Computed values

HfNbCN [#123] / r2SCAN meta-GGA / density of states within about 0.2 eV of the Fermi level: 0.356 states/eV per atom / mean Fermi velocity: 7.942 10⁵ m/s
Ag2PdSn [#156] / r2SCAN meta-GGA (remark: doubtful) / density of states within about 0.2 eV of the Fermi level: 0.359 states/eV per atom
Li2FeCoP2 [P-4m2], -1% biaxial strain in the (001) plane / DFT (PBEsol) (remark: doubtful: the average over energy may be far from the value at the Fermi level itself, and can even change the other way) / density of states within about 0.2 eV of the Fermi level: 0.236 states/eV per atom
PtAu [#123] / DFT (PBE) / density of states within about 0.2 eV of the Fermi level: 0.812 states/eV per atom / shear modulus (Hill average): 32.84 GPa / Young's modulus (Hill average): 93.11 GPa / elastic constant C11: 261.0 GPa / elastic constant C12: 145.1 GPa / elastic constant C13: 168.5 GPa
YTiO2S [#123] / revPBE / density of states within about 0.2 eV of the Fermi level: 0.336 states/eV per atom
PdNi3Si4 [#6], (100) in-plane biaxial strain of +2% / DFT (PBE) / density of states within about 0.2 eV of the Fermi level: 0.336 states/eV per atom / mean in-plane stress, positive in tension: 4.317 GPa
RhCuAl2 [#123], (001) in-plane biaxial strain of -2% / DFT (PBEsol) / density of states within about 0.2 eV of the Fermi level: 0.284 states/eV per atom / mean Fermi velocity: 7.421 10⁵ m/s / energy relative to the unstrained cell: 6.022 meV/atom / mean in-plane stress, positive in tension: -3.783 GPa
SrCaCo2O5 [Pmmm], -2.4% biaxial strain in the (001) plane / LDA+U / density of states within about 0.2 eV of the Fermi level: 0.135 states/eV per atom / spin polarisation near the Fermi level: -46.30 % / largest spin moment on one atom: 2.581 μB
NbPCl [#160] / DFT-LDA / density of states within about 0.2 eV of the Fermi level: 0.816 states/eV per atom / mean Fermi velocity: 2.844 10⁵ m/s
HfZr2Ti2N5 [#160], (0001) in-plane biaxial strain of -0.75% / DFT (PBE) / density of states within about 0.2 eV of the Fermi level: 0.357 states/eV per atom
WNbS2Se2 [#156], (0001)-plane biaxial strain: +2.4%, cell clamped out of plane / DFT-LDA / density of states within about 0.2 eV of the Fermi level: 0.481 states/eV per atom
bcc Ag / DFT (PBEsol) / density of states within about 0.2 eV of the Fermi level: 0.279 states/eV per atom / mean Fermi velocity: 13.76 10⁵ m/s / elastic constant C11: 108.5 GPa / elastic constant C12: 119.4 GPa / elastic constant C44: 67.38 GPa
Nb2CoCuSn2 [#156], ε = +4.5% along [1-100], all other strain components zero / RPBE / density of states within about 0.2 eV of the Fermi level: 0.846 states/eV per atom
MoReS4 [Pm], +0.5% uniaxial strain along [100] / r2SCAN meta-GGA / density of states within about 0.2 eV of the Fermi level: 0.498 states/eV per atom
ZrTaSiGe [#25] / BLYP / density of states within about 0.2 eV of the Fermi level: 0.420 states/eV per atom
ZrSnTe4, freestanding sheet / DFT-LDA / density of states within about 0.2 eV of the Fermi level: 0.346 states/eV per atom
GdNi2B2C [I4/mmm] / rSCAN / density of states within about 0.2 eV of the Fermi level: 0.415 states/eV per atom / spin polarisation near the Fermi level: -0.05 % / largest spin moment on one atom: 6.780 μB
WCoCuAl [#25] / DFT-LDA / density of states within about 0.2 eV of the Fermi level: 0.585 states/eV per atom / mean Fermi velocity: 3.514 10⁵ m/s
TaNbAsP [#44], (001) in-plane biaxial strain of +2% / WC / density of states within about 0.2 eV of the Fermi level: 0.176 states/eV per atom
CuAl7 [#187] / DFT (PBE) / density of states within about 0.2 eV of the Fermi level: 0.432 states/eV per atom
LaInN2 [#123] / DFT-LDA / density of states within about 0.2 eV of the Fermi level: 0.360 states/eV per atom / mean Fermi velocity: 3.046 10⁵ m/s
RuNiGe [#194] / DFT (PBEsol) / density of states within about 0.2 eV of the Fermi level: 0.832 states/eV per atom
TiPdSi2 [#31], under uniaxial strain of -0.5% in the [001] direction / DFT (PBE) / density of states within about 0.2 eV of the Fermi level: 0.419 states/eV per atom
TiVGe2 [#47], pressurized to 6 GPa / DFT (PBEsol) / density of states within about 0.2 eV of the Fermi level: 0.696 states/eV per atom
TaMoSe2Te2 [#187], (0001) in-plane biaxial strain of +3.6% / LDA (VWN) / density of states within about 0.2 eV of the Fermi level: 0.600 states/eV per atom
NbRu2Al [#123], ε = +2.4% along [100], all other strain components zero / DFT (PBE) / density of states within about 0.2 eV of the Fermi level: 0.322 states/eV per atom / energy relative to the unstrained cell: 8.837 meV/atom / uniaxial stress, positive in tension: 8.218 GPa
HfSe2 [#194] / DFT-LDA (remark: doubtful) / density of states within about 0.2 eV of the Fermi level: 0.185 states/eV per atom
ThNiPb [#189] / AM05 / density of states within about 0.2 eV of the Fermi level: 0.803 states/eV per atom
MnPtNi6 [#123], at the lattice parameters of MnCoNi6 / vdW-DF-C09 / density of states within about 0.2 eV of the Fermi level: 1.612 states/eV per atom / spin polarisation near the Fermi level: -12.78 % / largest spin moment on one atom: 2.732 μB
MoCo2B4 [Immm] / r2SCAN meta-GGA / density of states within about 0.2 eV of the Fermi level: 0.249 states/eV per atom
WN [#194] / DFT-LDA / density of states within about 0.2 eV of the Fermi level: 0.383 states/eV per atom / mean Fermi velocity: 8.360 10⁵ m/s
BiNiO3 [#161] / DFT (PBEsol) / density of states within about 0.2 eV of the Fermi level: 0.484 states/eV per atom